First-principles data

## Pt-Zn-Sn compound Pt2Zn2Sn (P-3m1)
SevenNet-0 (machine-learned potential) results
C44: 15.15 GPa
Poisson's ratio (Hill): 0.429
polycrystalline longitudinal sound velocity: 3.513 km/s
transverse elastic wave velocity in the polycrystal: 1.238 km/s
elastic-constant Debye temperature TD: 158.8 K

## Mg-Lu-Sc-In compound MgLuScIn (F-43m)
HSE06 results
C44: 67.86 GPa
Poisson's ratio (Hill): 0.274

## indium gallium aluminum arsenide (In2Ga3Al2As7) (R3m)
PET-MAD-S 1.6 (machine-learned potential) results
C44: 30.24 GPa
Poisson's ratio (Hill): 0.266
Vickers hardness (empirical model): 5.196 GPa
polycrystalline longitudinal sound velocity: 4.673 km/s
transverse elastic wave velocity in the polycrystal: 2.639 km/s
elastic-constant Debye temperature TD: 301.2 K

## FrNa2AsSe4 (I-42m)
PET-MAD-S 1.6 (machine-learned potential) results
C44: 3.98 GPa
Poisson's ratio (Hill): 0.360
polycrystalline longitudinal sound velocity: 2.681 km/s
transverse elastic wave velocity in the polycrystal: 1.255 km/s
elastic-constant Debye temperature TD: 130.4 K

## Fe6ZnSi (P4/mmm)
PET-OMat-S (machine-learned potential) results
C44: 131.2 GPa
Poisson's ratio (Hill): 0.333
polycrystalline longitudinal sound velocity: 5.101 km/s
transverse elastic wave velocity in the polycrystal: 2.552 km/s
elastic-constant Debye temperature TD: 378.5 K

## YFeB2O6 (R-3)
PET-OMat-S (machine-learned potential) results
remark: not the ground state
C44: 61.33 GPa
Poisson's ratio (Hill): 0.306
polycrystalline longitudinal sound velocity: 7.606 km/s
transverse elastic wave velocity in the polycrystal: 4.022 km/s
elastic-constant Debye temperature TD: 609.0 K

## erbium iridium silicide (ErIrSi3) (I4mm)
SevenNet-0 (machine-learned potential) results
C44: 26.59 GPa
Poisson's ratio (Hill): 0.403
polycrystalline longitudinal sound velocity: 4.364 km/s
transverse elastic wave velocity in the polycrystal: 1.761 km/s
elastic-constant Debye temperature TD: 230.8 K

## calcium tin sulfide (CaSn2S3) (I4/mmm)
PBEsol results
C44: 18.58 GPa
Poisson's ratio (Hill): 0.268
polycrystalline longitudinal sound velocity: 4.867 km/s
transverse elastic wave velocity in the polycrystal: 2.741 km/s
elastic-constant Debye temperature TD: 317.4 K